Computed values

| compound | symmetry | case | functional | c-axis lattice thermal conductivity at 300 K (BTE, PBEsol) [W m⁻¹ K⁻¹] | observed |
|---|---|---|---|---|---|
| orthorhombic perovskite strontium zirconate | Pnma | temperature: 300 | DFT (PBEsol) | 3.40 | thermal conductivity 0.0226 W/(cm K) (ceramic, 298.2 K, 88% dense) |
| Na6OTe2 | P-3m1 | temperature: 300, grain: 20 | DFT (PBEsol) | 1.11 | - |
| thorium(IV) nitride | R$\bar{3}$m | temperature: 300 | DFT (PBEsol) | 4.94 | - |
| ordered CuIn$_{0.5}$Al$_{0.5}$Te$_{2}$ | I$\bar{4}$ | temperature: 300 | DFT (PBEsol) | 7.82 | - |
| ordered Cd$_{0.5}$Zn$_{0.5}$Te$_{0.75}$Se$_{0.25}$ | C2 | temperature: 300 | DFT (PBEsol) | 4.85 | - |
| MgLi$_{2}$SiS$_{4}$ | Pmn2$_{1}$ | temperature: 300 | DFT (PBEsol) | 8.61 | - |
| SrMg2Sb2 | P-3m1 | temperature: 300, grain: 20 | DFT (PBEsol) | 6.29 | - |
| ordered AgIn$_{0.5}$Al$_{0.5}$SeS | C2 | temperature: 300 | DFT (PBEsol) | 0.68 | - |
| beta-strontium orthosilicate | - | temperature: 300 | DFT (PBEsol) | 1.49 | - |
| BiSb$_{3}$Se$_{6}$ | P2$_{1}$/m | temperature: 300 | DFT (PBEsol) | 0.27 | - |
| CaGaTiP$_{3}$O$_{12}$ | R3c | temperature: 300 | DFT (PBEsol) | 1.60 | - |
| chalcopyrite magnesium silicon arsenide | - | temperature: 300, grain: 20 | DFT (PBEsol) | 10.90 | - |